Simulation summary

tetragonal Pd<sub>2</sub>Pt<sub>9</sub>In intermetallic (space group P4/mmm) by r²SCAN => unscreened Drude plasma energy 4.93 eV, minimum unscreened plasma energy over polarizations 3.82 eV, negative of the ratio of the real to the imaginary part of the permittivity at 633 nm 0.99, total solar absorptance of an opaque surface 24 %, VLT (10 nm film) 20 %, energy width ΔE of the hyperbolic window 0.00 eV
BaMgAgGa2 (space group Imm2) by r²SCAN => unscreened Drude plasma energy 4.26 eV, minimum unscreened plasma energy over polarizations 4.14 eV, lowest plasmon excitation energy 10.97 eV, total solar absorptance of an opaque surface 41 %, VLT (10 nm film) 19 %, energy width ΔE of the hyperbolic window 0.00 eV
monoclinic IrPdZn<sub>4</sub> intermetallic (space group C2/m) by r²SCAN => unscreened Drude plasma energy 6.30 eV, minimum unscreened plasma energy over polarizations 5.43 eV, lowest plasmon excitation energy 14.91 eV, negative of the ratio of the real to the imaginary part of the permittivity at 633 nm 0.58, total solar absorptance of an opaque surface 35 %, VLT (10 nm film) 35 %
CaZrNi2As2 (space group P63/mmc) by r²SCAN => unscreened Drude plasma energy 3.38 eV, minimum unscreened plasma energy over polarizations 2.03 eV, lowest plasmon excitation energy 16.55 eV, total solar absorptance of an opaque surface 54 %, VLT (10 nm film) 36 %, energy width ΔE of the hyperbolic window 0.00 eV
orthorhombic La<sub>3</sub>Pd<sub>2</sub>Ge<sub>3</sub> (lanthanum palladium germanide) (space group Cmcm) by r²SCAN => unscreened Drude plasma energy 2.06 eV, minimum unscreened plasma energy over polarizations 1.23 eV, lowest plasmon excitation energy 13.34 eV, total solar absorptance of an opaque surface 52 %, VLT (10 nm film) 31 %, energy width ΔE of the hyperbolic window 0.00 eV
tetragonal Sr<sub>2</sub>Pd<sub>3</sub>ZnAl<sub>4</sub> intermetallic (space group P-4m2) by r²SCAN => unscreened Drude plasma energy 4.88 eV, minimum unscreened plasma energy over polarizations 3.65 eV, lowest plasmon excitation energy 11.88 eV, negative of the ratio of the real to the imaginary part of the permittivity at 633 nm 1.0, total solar absorptance of an opaque surface 27 %, VLT (10 nm film) 35 %
rhombohedral ScZr<sub>4</sub>Ni<sub>5</sub>Sn<sub>5</sub> intermetallic (space group R3m) by r²SCAN => unscreened Drude plasma energy 1.38 eV, minimum unscreened plasma energy over polarizations 0.88 eV, lowest plasmon excitation energy 15.25 eV, total solar absorptance of an opaque surface 55 %, VLT (10 nm film) 25 %, energy width ΔE of the hyperbolic window 0.00 eV
tetragonal RbIn<sub>4</sub> intermetallic (space group I4/mmm) by r²SCAN => unscreened Drude plasma energy 4.60 eV, minimum unscreened plasma energy over polarizations 2.80 eV, lowest plasmon excitation energy 10.14 eV, total solar absorptance of an opaque surface 40 %, VLT (10 nm film) 21 %, energy width ΔE of the hyperbolic window 0.00 eV
tetragonal Zr<sub>2</sub>SiAs<sub>3</sub> (space group P-4m2) by r²SCAN => unscreened Drude plasma energy 3.82 eV, minimum unscreened plasma energy over polarizations 1.77 eV, lowest plasmon excitation energy 18.77 eV, total solar absorptance of an opaque surface 48 %, VLT (10 nm film) 23 %, energy width ΔE of the hyperbolic window 0.00 eV
tetragonal TiRh<sub>5</sub>Ga<sub>2</sub> intermetallic (space group I4/mmm) by r²SCAN => unscreened Drude plasma energy 3.07 eV, minimum unscreened plasma energy over polarizations 2.51 eV, lowest plasmon excitation energy 20.84 eV, total solar absorptance of an opaque surface 37 %, VLT (10 nm film) 11 %, energy width ΔE of the hyperbolic window 0.00 eV
cubic Sc<sub>4</sub>NiAl<sub>12</sub> intermetallic (space group Im-3m) by r²SCAN => unscreened Drude plasma energy 3.09 eV, lowest plasmon excitation energy 15.55 eV, negative of the ratio of the real to the imaginary part of the permittivity at 633 nm 0.01, total solar absorptance of an opaque surface 39 %, VLT (10 nm film) 17 %, average imaginary part of the interband relative permittivity (800–2500 nm) 46
Y4AuTe2S (space group #10) by r2SCAN+rVV10 => unscreened Drude plasma energy 2.61 eV, minimum unscreened plasma energy over polarizations 2.03 eV, lowest plasmon excitation energy 15.32 eV, total solar absorptance of an opaque surface 57 %, VLT (10 nm film) 52 %, energy width ΔE of the hyperbolic window 0.00 eV
tetragonal YPd<sub>2</sub>Ge<sub>2</sub> (yttrium palladium germanide) (space group P4/nmm) by r²SCAN => unscreened Drude plasma energy 5.10 eV, minimum unscreened plasma energy over polarizations 4.09 eV, lowest plasmon excitation energy 15.03 eV, negative of the ratio of the real to the imaginary part of the permittivity at 633 nm 0.68, total solar absorptance of an opaque surface 38 %, VLT (10 nm film) 41 %
Ca2AuGe3 (space group Fmmm) by r²SCAN => unscreened Drude plasma energy 2.04 eV, minimum unscreened plasma energy over polarizations 1.68 eV, lowest plasmon excitation energy 13.40 eV, total solar absorptance of an opaque surface 54 %, VLT (10 nm film) 22 %, energy width ΔE of the hyperbolic window 0.00 eV
tetragonal LaAg<sub>4</sub>Zn<sub>2</sub> intermetallic (space group I4/mmm) by r²SCAN => unscreened Drude plasma energy 4.95 eV, minimum unscreened plasma energy over polarizations 4.76 eV, lowest plasmon excitation energy 10.14 eV, negative of the ratio of the real to the imaginary part of the permittivity at 633 nm 0.40, total solar absorptance of an opaque surface 34 %, VLT (10 nm film) 26 %
tetragonal Ba<sub>2</sub>NiAuN (barium nickel gold nitride) (space group P4/mmm) by r²SCAN => unscreened Drude plasma energy 3.66 eV, minimum unscreened plasma energy over polarizations 3.20 eV, lowest plasmon excitation energy 2.74 eV, spectral width of the transmission window above the plasmon 0.00 eV, negative of the ratio of the real to the imaginary part of the permittivity at 633 nm 0.27, total solar absorptance of an opaque surface 52 %